Relaxed structures from a DFT study of Pb on Si's site at the perfect 60° dislocation in Si (Fd-3m)

They can include metastable forms and reference structures, such as a clean host or a free molecule. Learned potentials proposed many of the starting structures, and made any amorphous part.

The defect in the dipole's cell (PbSi575), relaxed in r2SCAN:
576
Lattice="18.2425 -18.9558 -1.0481 21.6862 18.9558 0.6063 0 0 15.3992" pbc="T T T"
Si 23.81 -0.396 -0.181
Si 25.936 0.483 -0.174
Si 17.621 -2.763 -0.062
Si 19.826 -16.2 0.01
Si 22.111 -15.403 0.022
Si 20.044 -6.725 0.05
Si 22.254 -5.926 0.049
Si 15.473 -3.599 0.005
Si 22.078 -3.56 -0.025
Si 24.276 -2.739 -0.001
Si 15.485 -15.431 0.066
Si 15.637 -13.081 0.134
Si 22.274 -13.035 0.071
Si 17.842 -12.251 0.088
Si 24.548 -12.273 0.111
Si 17.888 -9.892 0.106
Si 24.592 -9.878 0.108
Si 20.099 -9.087 0.081
Si 13.498 -6.835 0.144
Si 26.839 -6.652 0.122
Si 15.639 -5.952 0.086
Si 11.298 -3.182 0.14
Si 13.539 -9.152 0.174
Si 26.849 -9.079 0.167
Si 29.091 -5.761 0.183
Si 29.081 -3.3 0.172
Si 11.34 -9.882 0.341
Si 10.893 -0.934 0.329
Si 31.545 -2.626 0.35
Si 32.237 -0.318 0.448
Si 9.129 -6.144 0.481
Si 38.807 -0.423 0.515
Si 34.512 0.401 0.517
Si 6.914 -6.784 0.603
Si 9.145 -3.859 0.585
Si 34.952 2.736 0.729
Si 4.996 -2.747 0.755
Si 30.793 3.845 0.895
Si 33.024 6.769 0.879
Si 5.439 -0.412 0.968
Si 7.712 0.308 1.038
Si 1.155 0.413 0.975
Si 30.809 6.13 1.001
Si 29.047 0.914 1.146
Si 8.402 2.616 1.133
Si 28.597 9.867 1.14
Si 28.638 3.163 1.336
Si 10.842 3.285 1.342
Si 10.842 5.737 1.297
Si 26.436 6.82 1.336
Si 13.094 9.039 1.325
Si 26.398 9.138 1.307
Si 24.305 13.069 1.349
Si 17.675 5.912 1.432
Si 24.289 5.95 1.399
Si 13.098 6.62 1.365
Si 19.885 6.711 1.431
Si 19.837 9.074 1.401
Si 15.346 9.857 1.377
Si 22.047 9.881 1.376
Si 22.099 12.239 1.395
Si 15.396 12.253 1.375
Si 17.672 13.02 1.415
Si 24.464 15.419 1.418
Si 15.62 2.722 1.494
Si 22.302 2.753 1.542
Si 17.826 3.546 1.513
Si 24.446 3.602 1.481
Si 17.864 15.387 1.477
Si 20.141 16.188 1.483
Si 13.972 -0.46 1.673
Si 20.529 -0.411 1.727
Si 16.109 0.386 1.661
Si 22.704 0.41 1.734
Si 27.18 -0.286 1.753
Si 18.76 -15.399 1.946
Si 18.742 -3.571 1.882
Si 25.535 -3.496 1.942
Si 14.371 -2.81 1.924
Si 20.92 -2.76 1.874
Si 16.523 -16.237 1.97
Si 18.93 -13.039 2.002
Si 21.168 -12.238 1.996
Si 21.218 -9.871 2.005
Si 16.793 -9.1 2.036
Si 23.456 -9.081 2.022
Si 16.734 -6.747 2.011
Si 23.416 -6.7 1.985
Si 18.917 -5.93 1.967
Si 25.65 -5.882 2.022
Si 12.361 -3.911 2.045
Si 27.78 -2.605 2.019
Si 14.575 -12.263 2.067
Si 14.61 -9.927 2.095
Si 27.974 -9.923 2.111
Si 30.228 -6.62 2.134
Si 12.434 -6.192 2.121
Si 32.52 -5.879 2.244
Si 10.236 -9.165 2.305
Si 32.642 -3.492 2.284
Si 34.995 -2.76 2.348
Si 31.17 0.713 2.267
Si 10.229 -6.865 2.366
Si 35.506 -0.429 2.438
Si 8.129 -2.953 2.546
Si 37.776 0.382 2.456
Si 5.867 -5.964 2.551
Si 5.944 -3.638 2.647
Si 33.956 3.614 2.671
Si 10.847 -0.901 2.774
Si 31.751 2.938 2.761
Si 34.055 5.944 2.775
Si 2.198 -0.398 2.9
Si 4.484 0.405 2.937
Si 8.57 -0.671 2.958
Si 4.956 2.742 2.994
Si 29.715 6.829 2.976
Si 29.697 9.131 3.036
Si 7.302 3.463 3.059
Si 7.421 5.855 3.093
Si 27.549 6.05 3.241
Si 9.709 6.596 3.197
Si 11.964 9.899 3.22
Si 25.309 9.937 3.226
Si 12.149 2.621 3.322
Si 14.289 5.868 3.309
Si 16.521 6.69 3.346
Si 23.184 6.74 3.319
Si 16.484 9.07 3.311
Si 23.135 9.09 3.295
Si 18.722 9.859 3.327
Si 18.778 12.227 3.338
Si 25.347 12.262 3.259
Si 21.019 13.029 3.333
Si 25.552 2.805 3.414
Si 14.396 3.488 3.385
Si 21.167 3.562 3.446
Si 27.643 3.724 3.368
Si 21.003 5.92 3.362
Si 21.206 15.389 3.395
Si 23.446 16.22 3.374
Si 12.688 0.303 3.502
Si 18.986 2.749 3.46
Si 17.214 -0.426 3.628
Si 19.374 0.402 3.62
Si 23.92 -0.387 3.679
Si 26.087 0.496 3.679
Si 22.099 -3.554 3.812
Si 17.621 -2.769 3.793
Si 24.314 -2.737 3.834
Si 19.825 -16.197 3.859
Si 15.467 -15.432 3.901
Si 22.107 -15.395 3.87
Si 22.273 -13.029 3.919
Si 17.84 -12.252 3.935
Si 20.099 -9.086 3.929
Si 20.046 -6.721 3.895
Si 15.637 -5.959 3.941
Si 22.258 -5.922 3.895
Si 15.478 -3.605 3.85
Si 11.221 -3.001 3.855
Si 15.63 -13.078 3.972
Si 24.546 -12.267 3.958
Si 17.888 -9.892 3.954
Si 24.592 -9.874 3.955
Si 26.848 -9.076 4.015
Si 13.51 -6.875 4.048
Si 26.837 -6.65 3.969
Si 29.089 -5.762 4.031
Si 29.077 -3.31 3.975
Si 13.542 -9.185 4.053
Si 11.336 -9.907 4.197
Si 31.507 -2.638 4.191
Si 32.06 -0.301 4.208
Si 9.138 -6.099 4.318
Si 34.406 0.41 4.326
Si 6.924 -6.757 4.445
Si 9.137 -3.8 4.411
Si 38.812 -0.43 4.366
Si 5.025 -2.748 4.621
Si 34.924 2.735 4.561
Si 33.014 6.741 4.737
Si 1.139 0.418 4.817
Si 30.8 3.785 4.77
Si 5.543 -0.423 4.858
Si 30.799 6.083 4.862
Si 7.885 0.288 4.975
Si 8.435 2.624 4.993
Si 28.6 9.891 4.984
Si 10.848 5.745 5.15
Si 26.424 6.86 5.131
Si 26.394 9.17 5.127
Si 10.858 3.295 5.199
Si 24.291 5.955 5.235
Si 13.099 6.633 5.211
Si 13.089 9.06 5.166
Si 15.345 9.861 5.226
Si 22.049 9.88 5.229
Si 22.102 12.239 5.248
Si 15.393 12.254 5.225
Si 24.313 13.064 5.21
Si 15.611 2.718 5.341
Si 28.714 2.985 5.323
Si 24.437 3.604 5.318
Si 17.673 5.907 5.284
Si 19.885 6.707 5.284
Si 19.838 9.071 5.252
Si 17.668 13.017 5.264
Si 17.841 15.383 5.313
Si 24.486 15.417 5.281
Si 20.125 16.185 5.324
Si 22.294 2.758 5.381
Si 17.823 3.54 5.365
Si 13.84 -0.506 5.496
Si 16.006 0.372 5.497
Si 22.701 0.414 5.542
Si 20.54 -0.412 5.552
Si 18.746 -3.574 5.728
Si 20.923 -2.761 5.709
Si 27.24 -0.312 5.671
Si 16.508 -16.232 5.811
Si 18.751 -15.402 5.793
Si 21.165 -12.242 5.847
Si 23.412 -6.705 5.835
Si 18.925 -5.932 5.816
Si 12.289 -3.742 5.809
Si 25.53 -3.506 5.79
Si 14.374 -2.814 5.763
Si 27.781 -2.637 5.832
Si 18.925 -13.042 5.851
Si 14.593 -12.277 5.922
Si 21.215 -9.874 5.855
Si 16.799 -9.098 5.886
Si 23.454 -9.086 5.872
Si 16.743 -6.744 5.861
Si 12.386 -6.066 5.938
Si 25.646 -5.89 5.873
Si 14.628 -9.952 5.954
Si 27.975 -9.918 5.96
Si 30.227 -6.612 5.987
Si 10.239 -9.147 6.145
Si 32.518 -5.868 6.092
Si 32.641 -3.476 6.127
Si 10.221 -6.844 6.205
Si 34.993 -2.754 6.19
Si 35.466 -0.417 6.248
Si 31.368 0.657 6.224
Si 37.755 0.386 6.285
Si 5.885 -5.959 6.407
Si 8.19 -2.953 6.42
Si 29.088 0.885 6.404
Si 5.988 -3.629 6.512
Si 33.999 3.623 6.534
Si 31.812 2.939 6.634
Si 34.072 5.949 6.63
Si 2.178 -0.394 6.726
Si 4.445 0.417 6.745
Si 4.955 2.748 6.835
Si 29.707 6.85 6.815
Si 8.772 -0.729 6.916
Si 7.301 3.479 6.899
Si 7.419 5.865 6.937
Si 29.7 9.149 6.876
Si 9.709 6.603 7.045
Si 27.571 3.895 7.132
Si 27.501 6.177 7.058
Si 23.142 9.087 7.146
Si 11.964 9.904 7.07
Si 25.327 9.911 7.086
Si 25.365 12.248 7.115
Si 12.152 2.589 7.179
Si 25.545 2.82 7.24
Si 14.393 3.476 7.235
Si 14.285 5.859 7.154
Si 21.013 5.917 7.213
Si 16.516 6.685 7.195
Si 23.197 6.734 7.17
Si 16.482 9.065 7.158
Si 18.72 9.856 7.175
Si 18.775 12.223 7.184
Si 21.014 13.027 7.18
Si 21.199 15.386 7.231
Si 23.432 16.225 7.21
Si 18.993 2.747 7.31
Si 21.176 3.557 7.298
Si 17.216 -0.422 7.444
Si 12.752 0.276 7.425
Si 23.805 -0.395 7.508
Si 19.39 0.4 7.45
Si 25.932 0.48 7.474
Si 17.621 -2.763 7.637
Si 19.826 -16.2 7.706
Si 22.111 -15.403 7.72
Si 20.044 -6.725 7.748
Si 22.254 -5.927 7.746
Si 15.473 -3.6 7.705
Si 22.077 -3.561 7.652
Si 24.274 -2.738 7.662
Si 15.483 -15.432 7.765
Si 15.636 -13.081 7.833
Si 22.274 -13.035 7.769
Si 17.842 -12.251 7.786
Si 24.548 -12.273 7.81
Si 17.888 -9.892 7.804
Si 24.592 -9.878 7.807
Si 20.098 -9.088 7.78
Si 13.498 -6.834 7.843
Si 26.838 -6.652 7.818
Si 15.639 -5.952 7.785
Si 29.078 -3.298 7.796
Si 11.298 -3.182 7.842
Si 13.539 -9.152 7.873
Si 26.849 -9.079 7.866
Si 29.088 -5.76 7.888
Si 11.34 -9.881 8.041
Si 10.893 -0.934 8.03
Si 31.541 -2.626 8.056
Si 32.231 -0.317 8.146
Si 9.128 -6.144 8.181
Si 38.807 -0.423 8.206
Si 34.508 0.401 8.216
Si 6.914 -6.785 8.303
Si 9.145 -3.859 8.287
Si 34.949 2.736 8.428
Si 4.996 -2.747 8.454
Si 30.794 3.847 8.594
Si 33.024 6.77 8.578
Si 5.439 -0.412 8.667
Si 7.713 0.308 8.736
Si 1.155 0.412 8.669
Si 30.809 6.131 8.7
Si 29.039 0.919 8.85
Si 8.402 2.617 8.831
Si 28.597 9.866 8.84
Si 28.639 3.167 9.037
Si 10.842 3.285 9.04
Si 10.842 5.737 8.993
Si 26.437 6.819 9.036
Si 13.095 9.038 9.002
Si 26.398 9.137 9.008
Si 24.305 13.068 9.048
Si 17.676 5.911 9.131
Si 24.293 5.941 9.095
Si 13.098 6.619 9.052
Si 19.887 6.71 9.13
Si 19.837 9.073 9.1
Si 15.345 9.858 9.072
Si 22.048 9.879 9.075
Si 22.099 12.238 9.094
Si 15.394 12.255 9.071
Si 17.671 13.019 9.11
Si 17.865 15.387 9.146
Si 24.464 15.419 9.116
Si 15.621 2.721 9.193
Si 22.304 2.752 9.24
Si 17.828 3.545 9.213
Si 24.453 3.589 9.174
Si 20.142 16.189 9.166
Si 13.974 -0.46 9.373
Si 20.531 -0.413 9.423
Si 27.132 -0.236 9.412
Si 16.112 0.385 9.361
Si 22.705 0.409 9.429
Si 27.656 -2.536 9.522
Si 18.763 -15.399 9.643
Si 18.749 -3.57 9.578
Si 25.484 -3.501 9.611
Si 14.373 -2.81 9.625
Si 20.931 -2.76 9.565
Si 16.528 -16.235 9.666
Si 18.93 -13.039 9.7
Si 21.168 -12.24 9.695
Si 21.217 -9.872 9.704
Si 16.795 -9.099 9.735
Si 23.454 -9.085 9.721
Si 16.736 -6.746 9.71
Si 23.416 -6.704 9.684
Si 18.919 -5.93 9.666
Si 25.651 -5.888 9.719
Si 12.363 -3.91 9.745
Si 14.576 -12.262 9.766
Si 14.611 -9.926 9.794
Si 27.974 -9.931 9.808
Si 30.243 -6.666 9.816
Si 12.435 -6.192 9.821
Si 32.526 -5.884 9.947
Si 10.236 -9.165 10.004
Si 32.705 -3.494 9.958
Si 35.036 -2.763 10.027
Si 31.17 0.711 9.97
Si 10.23 -6.865 10.066
Si 35.521 -0.425 10.13
Si 37.786 0.383 10.15
Si 8.127 -2.953 10.246
Si 5.866 -5.964 10.251
Si 5.941 -3.638 10.347
Si 33.956 3.615 10.371
Si 10.847 -0.901 10.475
Si 31.749 2.939 10.459
Si 34.056 5.945 10.474
Si 2.196 -0.398 10.596
Si 4.483 0.404 10.635
Si 8.57 -0.671 10.658
Si 4.955 2.74 10.693
Si 29.715 6.828 10.676
Si 29.697 9.13 10.736
Si 7.3 3.461 10.758
Si 7.419 5.851 10.791
Si 27.548 6.049 10.942
Si 9.708 6.591 10.895
Si 11.974 9.87 10.903
Si 25.309 9.937 10.926
Si 12.149 2.621 11.02
Si 14.287 5.871 11.004
Si 16.52 6.689 11.043
Si 23.187 6.732 11.018
Si 16.483 9.069 11.007
Si 23.136 9.086 10.994
Si 18.722 9.859 11.024
Si 18.778 12.228 11.033
Si 25.346 12.262 10.959
Si 21.018 13.03 11.029
Si 25.552 2.803 11.118
Si 14.396 3.489 11.082
Si 21.171 3.56 11.145
Si 27.643 3.724 11.069
Si 21.005 5.919 11.062
Si 21.2 15.39 11.087
Si 23.442 16.22 11.07
Si 12.689 0.303 11.201
Si 18.989 2.748 11.16
Si 17.218 -0.426 11.328
Si 19.38 0.401 11.321
Si 23.91 -0.386 11.379
Si 26.074 0.493 11.383
Si 15.485 -3.604 11.55
Si 22.1 -3.554 11.513
Si 17.63 -2.769 11.493
Si 24.311 -2.733 11.535
Si 19.824 -16.199 11.558
Si 15.483 -15.42 11.6
Si 22.104 -15.4 11.57
Si 22.267 -13.037 11.618
Si 17.845 -12.248 11.634
Si 20.101 -9.085 11.628
Si 20.048 -6.72 11.595
Si 15.639 -5.959 11.64
Si 22.26 -5.922 11.595
Si 11.221 -3.001 11.555
Si 15.636 -13.069 11.671
Si 24.538 -12.281 11.657
Si 17.89 -9.889 11.653
Si 24.58 -9.894 11.655
Si 26.832 -9.107 11.715
Si 13.512 -6.875 11.748
Si 26.818 -6.694 11.67
Si 29.094 -5.945 11.735
Pb 29.131 -3.251 11.651
Si 13.543 -9.185 11.753
Si 11.337 -9.906 11.896
Si 31.753 -2.574 11.906
Si 32.139 -0.244 11.911
Si 9.137 -6.099 12.018
Si 34.458 0.442 12.027
Si 6.924 -6.757 12.144
Si 9.137 -3.8 12.11
Si 38.814 -0.429 12.065
Si 5.02 -2.749 12.32
Si 34.946 2.758 12.262
Si 33.015 6.742 12.436
Si 1.14 0.417 12.516
Si 30.8 3.785 12.471
Si 5.54 -0.424 12.558
Si 30.8 6.083 12.563
Si 7.882 0.287 12.675
Si 8.434 2.623 12.692
Si 28.6 9.89 12.684
Si 10.848 5.743 12.849
Si 26.424 6.859 12.832
Si 26.394 9.169 12.828
Si 10.857 3.294 12.899
Si 24.292 5.95 12.938
Si 13.1 6.628 12.91
Si 13.092 9.051 12.865
Si 15.347 9.856 12.925
Si 22.048 9.88 12.926
Si 15.401 12.248 12.924
Si 22.1 12.24 12.946
Si 24.311 13.064 12.909
Si 15.61 2.722 13.041
Si 28.714 2.983 13.023
Si 24.44 3.598 13.028
Si 17.672 5.907 12.983
Si 19.884 6.708 12.983
Si 19.836 9.073 12.951
Si 17.674 13.015 12.963
Si 17.852 15.381 13.012
Si 24.479 15.418 12.98
Si 20.131 16.185 13.023
Si 22.295 2.757 13.084
Si 17.824 3.54 13.064
Si 13.842 -0.505 13.195
Si 16.007 0.374 13.196
Si 22.704 0.414 13.25
Si 20.543 -0.413 13.256
Si 18.754 -3.573 13.431
Si 20.933 -2.76 13.418
Si 27.209 -0.281 13.41
Si 16.513 -16.23 13.513
Si 18.755 -15.402 13.495
Si 21.165 -12.243 13.547
Si 23.412 -6.708 13.536
Si 18.927 -5.931 13.517
Si 12.291 -3.741 13.508
Si 25.491 -3.51 13.518
Si 14.376 -2.813 13.462
Si 18.926 -13.042 13.552
Si 14.595 -12.275 13.623
Si 21.214 -9.875 13.556
Si 16.8 -9.096 13.586
Si 23.452 -9.089 13.572
Si 16.745 -6.742 13.561
Si 12.387 -6.066 13.637
Si 25.648 -5.896 13.575
Si 14.629 -9.95 13.654
Si 27.974 -9.927 13.663
Si 30.242 -6.659 13.705
Si 27.671 -2.575 13.716
Si 10.24 -9.147 13.844
Si 32.527 -5.877 13.79
Si 10.221 -6.844 13.905
Si 32.71 -3.482 13.861
Si 35.035 -2.756 13.909
Si 31.379 0.659 13.926
Si 35.483 -0.413 13.954
Si 37.766 0.388 13.989
Si 5.884 -5.959 14.107
Si 8.188 -2.953 14.119
Si 29.094 0.88 14.098
Si 5.985 -3.629 14.211
Si 34.003 3.626 14.236
Si 31.814 2.941 14.336
Si 34.074 5.951 14.33
Si 2.175 -0.394 14.428
Si 4.443 0.415 14.446
Si 4.954 2.746 14.535
Si 29.707 6.849 14.515
Si 8.771 -0.729 14.615
Si 7.3 3.476 14.6
Si 7.417 5.861 14.638
Si 29.701 9.149 14.576
Si 9.708 6.597 14.747
Si 27.57 3.894 14.834
Si 27.501 6.176 14.758
Si 23.141 9.088 14.845
Si 11.973 9.875 14.786
Si 25.326 9.912 14.786
Si 25.364 12.249 14.814
Si 12.151 2.59 14.879
Si 14.392 3.479 14.936
Si 14.283 5.863 14.858
Si 21.012 5.918 14.913
Si 16.516 6.685 14.895
Si 23.195 6.736 14.869
Si 16.481 9.065 14.859
Si 18.719 9.857 14.876
Si 18.775 12.225 14.887
Si 21.014 13.028 14.881
Si 21.193 15.387 14.938
Si 23.427 16.225 14.914
Si 18.992 2.748 15.01
Si 25.543 2.822 14.963
Si 21.175 3.558 14.999
Si 17.215 -0.421 15.144
Si 12.752 0.276 15.123
Si 19.39 0.401 15.152
